Task: estimate the PBEsol result for Ge2SbS2I3 (#63) (remark: doubtful: it includes the strain energy of another functional's geometry).
Answer: enthalpy of formation -0.4 eV atom⁻¹

Task: estimate the MS2 result for ordered Ta0.5Nb0.5Ga3 (#123) ((001) plane strained biaxially by +3%).
Answer: N(E) within ~0.2 eV of E_F 0.180 states/eV per atom

Task: estimate the PET-OMAD-S+D3(BJ) (machine-learned potential) result for In4Al2B2Sb3As5 (#6).
Answer: enthalpy of formation 0.1 eV atom⁻¹

Task: estimate the rSCAN result for the lithium iron telluride Li2FeTe2 (#115) (remark: not the ground state).
Answer: computed electronic band gap 0.0 eV

Task: estimate the PBEsol result for the sodium gallium oxide Na3GaO3 (#12).
Answer: total (electronic + ionic) dielectric constant 12

Task: estimate the optB88-vdW result for 1T-HfSe2 (P-3m1).
Answer: wavenumber of the lowest-lying optical phonon at the Brillouin zone centre (negative if imaginary) 91.16 cm^-1

Task: estimate the PBEsol result for intermetallic CoPt2Ni (#8).
Answer: mean atomic volume 13 Å³ per atom

Q: What does SevenNet-0 (machine-learned potential) give for HfSiC2 (Cm)?
A: The Hill-averaged shear modulus G_H is 64.91 GPa, the isotropic Young's modulus in the Voigt–Reuss–Hill (VRH) scheme is 174.1 GPa, the Poisson's ratio (Hill) is 0.341, the longitudinal acoustic velocity (polycrystalline average) is 5.905 km s⁻¹, the polycrystalline transverse sound velocity is 2.901 km s⁻¹ and the θ_D from the mean sound velocity is 418.9 K.